B3LYP-D4/C-PCM predicts that the second transition state in the aqueous cleavage of the Ga-N bond of [Ga(OH)3-NH2]⁻ (a cluster model of GaN in an alkali) by H3PO4 (3 further explicit waters, etchant at 1 mol/L, a path on which the metal first binds the new group; at this point: Ga-N breaks) has an internuclear distance of the scissile Ga–N bond to the leaving group of 2.987 Å and an imaginary frequency (absolute value) of 127 cm^-1. B3LYP-D4/C-PCM predicts that the transition state in the aqueous cleavage of the Ga-N bond of Ga(OH)2(H2O)-NHGa(OH)2(H2O) (a cluster model of GaN) by water (3 further explicit waters, in pure water, hydrolysis; at this point: Ga-N breaks) has an internuclear distance of the scissile Ga–N bond to the leaving group of 2.903 Å and an imaginary frequency (absolute value) of 106 cm^-1. PBE0-D3(BJ) predicts that gaseous Ga(NHtBu)3 has a Ga-L bond length (L bound through N) of 1.822 Å, an intrinsic atomic orbital charge on the central Ga of 0.92 e and a QTAIM atomic charge q(Ga) at the central atom of 1.66 e. B3LYP-D4/C-PCM gives the first transition state in the aqueous cleavage of the Ga-N bond of Ga(OH)2(H2O)-NHGa(OH)2(H2O) (a cluster model of GaN) by two HF (3 further explicit waters, etchant at 1 mol/L, its parts already together, a path on which the metal first binds the new group; at this point: Ga-F forms and H transfer) an internuclear distance of the scissile Ga–N bond to the leaving group of 1.974 Å, an imaginary frequency (absolute value) of 124 cm^-1, a forming Ga–F bond distance of 2.487 Å and an angle between the forming bond and the leaving-group bond of 79 degrees. B3LYP-D4/C-PCM predicts that the second transition state for Ga–N bond cleavage in Ga(OH)₂(H₂O)-NH₂ (GaN cluster model) by HCl in aqueous solution (3 further explicit waters, etchant at 1 mol/L, its parts already together, a path on which the metal first binds the new group; at this point: Ga-N breaks) has an internuclear distance of the scissile Ga–N bond to the leaving group of 3.019 Å and an imaginary frequency (absolute value) of 139 cm^-1. B3LYP-D4/C-PCM gives the first transition state for Ga–N bond cleavage in GaCl₂(H₂O)-NH₂ (GaN cluster model) by HCl in water (3 further explicit waters, etchant at 1 mol/L, its parts already together, a path on which the metal first binds the new group; at this point: Ga-Cl forms) an internuclear distance of the scissile Ga–N bond to the leaving group of 1.979 Å, an imaginary frequency (absolute value) of 92 cm^-1, a forming Ga–Cl bond distance of 2.836 Å and an angle between the forming bond and the leaving-group bond of 80 degrees. B3LYP-D4/C-PCM predicts that Ga(OH)₂(H₂O)-NHGa(OH)₂(H₂O) in water (before any attack on the bond shown by the dash, its lowest tautomer has a proton moved) has an internuclear distance of the scissile Ga–N bond to the leaving group of 1.963 Å.